- In3Ga3PSb5 [Pmm2], neutral Ga-on-Sb antisite (site 2 of 3), 24-atom cell: r²SCAN density of states N(E) averaged over approximately E$_F$ ± 0.4 eV 0.252 states/eV per atom
- L12 NbRu$_3$, $\mathrm{Si_{Ru}}$, sublattice concentration 1/24: r2SCAN+rVV10 density of states N(E) averaged over approximately E$_F$ ± 0.4 eV 0.971 states/eV per atom
- Ba$_2$Zn(110) surface [I4/mmm], 11.5 Å thick film: HSE06 density of states N(E) averaged over approximately E$_F$ ± 0.2 eV 0.885 states/eV per atom
- Ga2BP3 [Cm]: r²SCAN cell volume per atom 17.1 A^3/atom
- Cs$_4$Co$_2$Se$_3$SF$_2$ [Cm]: PBEsol ΔE$_f$ -1.24 eV per atom
- WMoGe4 [P4/mmm], (110) surface, 9.3 Å film: vdW-DF3-opt1 computed energy band gap 0.00 eV
- LuGaC [P2$_1$/m]: PET-MAD-S 1.6 (machine-learned potential) VRH shear modulus G 89.23 GPa, Hill Young's modulus E$_H$ 210.8 GPa, polycrystalline Poisson's ratio ν (Hill average) 0.181, polycrystalline longitudinal sound velocity 4.892 km s⁻¹, polycrystalline transverse sound velocity 3.052 km s⁻¹, Debye temperature (elastic) 407.5 K
- LaAgSeSO$_8$ [P3m1]: WC cell volume per atom 15.6 A^3/atom
- MgIn$_2$SnO$_6$ [R3]: MACE-MPA-0 (machine-learned potential) C44 65.87 GPa, polycrystalline Poisson's ratio ν (Hill average) 0.294, polycrystalline longitudinal sound velocity 6.112 km s⁻¹, polycrystalline transverse sound velocity 3.300 km s⁻¹, Debye temperature (elastic) 474.5 K
- Y2Au2Si3 [P21/m], neutral Si vacancy (3-fold site), 28-atom cell: r²SCAN density of states N(E) averaged over approximately E$_F$ ± 0.4 eV 0.293 states/eV per atom
- NaHgF$_3$ [R3c], neutral $\mathrm{V_{Na}}$, 40-atom supercell, referenced to the pure elements: r2SCAN+D4 defect formation enthalpy ΔH$_f$ 6.14 eV
- In3Ga4P7 [R3m], Sn substituting for Ga (site 4 of 4), 1 in 12: optPBE-vdW (remark: doubtful: the k-mesh, or the interpolation on it, may be too coarse) computed largest energy gap near the Fermi level 0.434 eV
- ScTi$_{15}$Ni$_8$ [R$\bar{3}$m]: HISS density of states N(E) averaged over approximately E$_F$ ± 0.4 eV 0.482 states/eV per atom
- Ba$_5$Ag$_2$Sn [Fmmm], neutral $\mathrm{V_{Ba}}$ (site 1 of 3), 32-atom supercell, referenced to the pure elements: PET-OMAD-S (machine-learned potential) defect formation enthalpy ΔH$_f$ 0.60 eV
- Ta5Nb4Pd [P4/mmm]: HSE06 density of states N(E) averaged over approximately E$_F$ ± 0.2 eV 0.902 states/eV per atom
- Sr$_2$AgGeSi$_2$ [Fmmm], $\mathrm{Al_{Si}}$, sublattice concentration 1/8: LDA (remark: doubtful: it includes the strain energy of another functional's geometry) ΔE$_{sub}$ 0.49 eV